First-principles data

When Bi₇Ag₈Cs₁₆IBr₄₈ (I4/m, #87) is calculated with HSEsol, the calculated density is 4.97 g/cc.

We ran r2SCAN on ZnSbTe (Pnma, #62) and found that its calculated density is 5.73 g/cc, its decomposition energy (negative if stable) is 232 meV per atom, its cohesive energy (E_coh) is 2.24 eV atom⁻¹ and its electronic density of states at the Fermi level N(EF) is 0.70 per eV per atom.

When TlIn₅Zr₂B₈O₂₄ (R3̄, #148) is calculated with r2SCAN, the calculated density is 5.23 g/cc and the cohesive energy (E_coh) is 6.07 eV atom⁻¹.

We ran r2SCAN on Co₅Hf (F4̄3m, #216) and found that its calculated density is 10.49 g/cc, its decomposition energy (negative if stable) is 45 meV per atom, its cohesive energy (E_coh) is 5.12 eV atom⁻¹ and its electronic density of states at the Fermi level N(EF) is 0.97 per eV per atom.

When AlMg₁₆La₂ (R3m, #160) is calculated with r2SCAN, the calculated density is 2.50 g/cc, the decomposition energy (negative if stable) is 19 meV per atom, the cohesive energy (E_coh) is 2.14 eV atom⁻¹ and the electronic density of states at the Fermi level N(EF) is 0.29 per eV per atom.

We ran r2SCAN+rVV10 on RuTeSe (R3̄, #148) (nonmagnetic calculation) and found that its calculated density is 8.55 g/cc and its cohesive energy (E_coh) is 4.38 eV atom⁻¹.

When Sn₁₂GdSr₂KO₁₆ (P3, #143) is calculated with r2SCAN, the calculated density is 5.71 g/cc, the decomposition energy (negative if stable) is 80 meV per atom and the cohesive energy (E_coh) is 4.70 eV atom⁻¹.

When Pt₂Si₃ (P4̄m2, #115) is calculated with r2SCAN, the calculated density is 8.96 g/cc, the decomposition energy (negative if stable) is 291 meV per atom, the cohesive energy (E_coh) is 5.33 eV atom⁻¹ and the electronic density of states at the Fermi level N(EF) is 0.34 per eV per atom.

We ran r2SCAN on Pt₂₅Ni₇ (R3̄m, #166) and found that its calculated density is 18.87 g/cc, its decomposition energy (negative if stable) is 5 meV per atom, its cohesive energy (E_coh) is 5.54 eV atom⁻¹ and its electronic density of states at the Fermi level N(EF) is 0.82 per eV per atom.

We ran r2SCAN on Pt₈Ti (I4/mmm, #139) and found that its calculated density is 19.59 g/cc, its decomposition energy (negative if stable) is -38 meV per atom, its cohesive energy (E_coh) is 6.06 eV atom⁻¹ and its electronic density of states at the Fermi level N(EF) is 0.97 per eV per atom.

When ordered Sr₀.₂₅Ca₀.₇₅Se (R3̄m, #166) is calculated with r2SCAN+rVV10, the calculated density is 4.04 g/cc, the decomposition energy (negative if stable) is 8 meV per atom and the cohesive energy (E_coh) is 4.76 eV atom⁻¹.

When Ag₂SrSiS₄ (I222, #23) is calculated with r2SCAN+rVV10, the calculated density is 4.43 g/cc, the decomposition energy (negative if stable) is -14 meV per atom and the cohesive energy (E_coh) is 4.20 eV atom⁻¹. Experiment gives Ag2SrSiS4 (tetragonal, I-42m) a density of 4.379 g/cm³ (X-ray density).